Computed values

| compound | symmetry | case | functional | remark | result |
|---|---|---|---|---|---|
| amorphous InGaZnO4 surface carrying 6.9 × 10¹⁴ OH/cm² | - | band of the antisymmetric deformation of CH3 bonded to Al (2 modes per cell) at the reacting site before the step O-AlMe(OiPr)* + H2O → O-Al(OH)(OiPr)* + CH4 (earlier: AlMe2(OiPr) monomer binds at O-H and loses Me as CH4), 1.2 nm² surface cell | r²SCAN+rVV10 | such values missed their lab check in r2SCAN+rVV10; one small patch, and a learned potential made the glass | harmonic wavenumber (intensity-weighted mean) 1445 cm-1; harmonic wavenumber with D in place of H 1043 cm-1 |
| α-cristobalite SiO2(101) with 4.9 single silanols per nm² | - | band of the umbrella of CH3 bonded to N (mixed with the antisymmetric deformation of CH3 bonded to N; 6 modes per cell) at the reacting site after the step Hf-O-H* + Hf(NMe2)4 → Hf-O-Hf(NMe2)3* + HNMe2 (earlier: HfCl4 binds at O-H and loses Cl as HCl, then H2O replaces the grafted group's Cl with OH, releasing HCl (three times)), 1.6 nm² cell | rev-vdW-DF2 | such values missed their lab check in r2SCAN+rVV10; the product may have lower forms | harmonic wavenumber (intensity-weighted mean) 1404 cm-1 |
| adsorbate-free Mo(110) | - | gain peak (mostly the rock of CH3 bonded to C; the higher in wavenumber of 2 such) in the infrared difference spectrum (after less before, reacting groups only, field normal to the surface, 20 cm-1 line width) of the step AlMe2(OiPr) → AlMe(OiPr)* + Me*, 1.1 nm² surface cell | r²SCAN+rVV10 | such values missed their lab check in r2SCAN+rVV10; the product may have lower forms | harmonic wavenumber 1186 cm-1 |
| hafnium oxide | Pca21 | Mg_Hf-N_O complex, charge +3, at a 3-fold site of O, C1 symmetry, local vibrational mode: the highest of 3 | HSE06 at r²SCAN's lattice | its lab check passed, but had no case like this | harmonic wavenumber 1419 cm-1 |
| bare Ru(0001) | - | band of the bend of NH bonded to three Ru (mixed with the in-plane vibration of H bonded to three Ru; 2 modes per cell) at the reacting site after the step NH2* → NH* + H* (earlier: NH2 is adsorbed alone), 1.0 nm² cell | GGA-PBEsol | such values missed their lab check in r2SCAN+rVV10; the product may have lower forms | harmonic wavenumber (intensity-weighted mean) 712 cm-1 |
| HZO | Pc | La_Zr-Si_Hf complex, polar orthorhombic phase, Hf and Zr in alternate (001) planes, charge -1, C1 symmetry, local vibrational mode: the highest of 3, mainly a stretch of O-Si | PBEsol at r²SCAN's lattice | its lab check passed, but had no case like this | harmonic wavenumber 826 cm-1 |
| β-Si3N4(0001) with 6.0 NH2 and 6.0 NH per nm² | - | band of the bend of NH bonded to two Si (the 3rd highest in wavenumber of 3 such; one mode per cell) at the reacting site after the step N-HfCl3* + NH3 → N-HfCl2(NH2)* + HCl (earlier: HfCl4 binds at N-H and loses Cl as HCl), 1.5 nm² cell | rev-vdW-DF2 | such values missed their lab check in r2SCAN+rVV10; the product may have lower forms; less sure, as it couples to atoms that were held | harmonic wavenumber 698 cm-1 |
| hydrogen-terminated silicon (100)-(2×1) with one hydrogen atom at each end of every dimer | - | band of the antisymmetric C-H stretch of CH2 bonded to two C (one mode per cell) at the reacting site after the step Si-H* + Ru(EtCp)(dmpd) → Si-Ru(EtCp)* + Hdmpd (dmpd = 2,4-dimethylpentadienyl), 1.2 nm² surface cell | rev-vdW-DF2 | the product may have lower forms | harmonic wavenumber 2939 cm-1 |
| bare GaN(10-10) | - | gain peak (mostly the antisymmetric deformation of CH3 bonded to N; the lower in wavenumber of 2 such) in the infrared difference spectrum (after less before, reacting groups only, field normal to the surface, 20 cm-1 line width) of the step Hf(NMe2)4 → Hf(NMe2)3* + NMe2*, 1.0 nm² surface cell | r²SCAN+rVV10 | the product may have lower forms | harmonic wavenumber 1466 cm-1 |
| hexagonal lanthanum oxide | P-3m1 | Si_La-v_O complex, charge +1, at a 4-fold site of O, C1 but nearly Cs symmetry, local vibrational mode: the highest of 3 | RPBE at r²SCAN's lattice | its lab check passed, but had no case like this | harmonic wavenumber 656 cm-1 |